Compound, Case, Theory, Remark, "log10 of net reaction events per site per second at 150 °C, disregarding competing reactions", "log10 of net reaction events per site per second at 250 °C, disregarding competing reactions", "log10 of net reaction events per site per second at 350 °C, disregarding competing reactions", "log10 of net reaction events per site per second at 450 °C, disregarding competing reactions"
"native oxide of Co metal (wurtzite CoO(0001) model, 5.7 bridging OH groups per nm²)", "reaction O-H* + HfCp(NMe2)3 → O-Hf(C5H5)(NMe2)2* + HNMe2 (HfCp(NMe2)3 = (cyclopentadienyl)tris(dimethylamido)hafnium), 10 Pa gas pressure, 1.40 nm² cell", transition-state theory on r2SCAN+rVV10, this method missed its lab check on sticking probabilities; an upper limit; includes a rearrangement of the surface; no saddle was found, 4.1, 4.1, 4.0, 4.0